Computed values

[r2SCAN meta-GGA] C (space group Fd-3m), Mn on C's site, charge +1, 2 unpaired electrons: diagonal element of the isotropic on-site force-constant matrix of Mn = 36.9 eV/Å²
[HSE06 hybrid DFT] 4H-carborundum, Mn at the Si position, 4H polytype, quasi-cubic (k) Si site, charge +1, 2 unpaired electrons (remark: from a small supercell, whose images affect the defect strongly): on-site IFC of Mn (softest axis) = 19.3 eV/Å², intermediate principal value of the onsite force-constant tensor Φii of the manganese atom = 21.5 eV/Å², maximum principal value of the onsite force-constant tensor Φii of the manganese atom = 21.5 eV/Å²